the trigonal NiAuSnBi(11-20) surface [P3m1] (8.4 Å slab) was studied in optPBE-vdW (remark: doubtful: it includes the strain energy of another functional's geometry), where its surface energy per unit area equals 0.77 J/m^2.
Within DFT (PBEsol), trigonal Ta10Ge7 [P-31m] is found to have a volume of 16.3 A^3/atom.